Crystal & Symmetry & Method & Remark & Energy of mixing ΔE_mix (reference states: Ti2Fe3Ga and Ti2Co3Ga, both in space group P63/mmc) [meV per atom] \\
\hline
Ti4Fe5CoGa2 & Amm2 & DFT-PBEsol & doubtful: it includes the strain energy of another functional's geometry & 4.787 \\
GaCo2FeTi2 & Cmcm, #63 & DFT-PBEsol & doubtful: it includes the strain energy of another functional's geometry & 15.22 \\